{"compound": "CuSb2GaSe5", "space_group": "P3m1", "system": "sheet, 1 layer", "method": "PBE+D3(BJ)", "average distance from each atom to its closest neighbor [Å]": 2.689, "thickness d from the bottommost to the topmost atom [Å]": 12.74, "cell length a [Å]": 3.889}
{"compound": "ScIn3O6", "space_group": "Pc", "method": "r²SCAN", "mean interatomic distance between indium and its 6 nearest neighbouring atoms [Å]": 2.203, "mean interatomic distance between scandium and its 6 nearest neighbouring atoms [Å]": 2.143}
{"compound": "Ta2Nb2C3", "space_group": "R3m", "system": "hafnium incorporated on the tantalum sublattice (3-fold site), 1 of 8 replaced", "method": "GGA-PBEsol", "cell length a [Å]": 3.118, "cell parameter along the c axis [Å]": 30.61, "average bond length at the dopant site (3 nearest neighbors) [Å]": 2.203, "ΔV_atom/V_atom [%]": 0.790}
{"compound": "cubic ZrP2O7", "space_group": "Pa-3", "system": "nitrogen incorporated on the oxygen sublattice (next to 2 P), 1 of 28 replaced", "method": "GGA-PBE", "cell spin magnetic moment [μB]": 1, "largest local magnetic moment (spin contribution) [μB]": 0.414}